NH2/NH-terminated amorphous Si3N4 (4.3 NH2/nm², 4.3 NH/nm²), reaction Ru(tmm)(CO)3 → Ru(tmm)(CO)2* + CO (Ru(tmm)(CO)3 = tricarbonyl(trimethylenemethane)ruthenium) at a full inhibitor layer of butylamine (bound by BuNH2 → C4H11N*; 1.7 per nm²), simulation cell cross-section 1.16 nm² by r2SCAN+rVV10 (remark: an unconfirmed saddle; one patch of a glass that a learned potential made; the reference layer relaxed to a lower form; the slab has a lower form) -> Bader charge on the reacting N atom in the transition state -1.52 e, Bader charge on the reacting Ru atom in the transition state 0.89 e, Bader charge on the reacting C atom in the transition state 1.10 e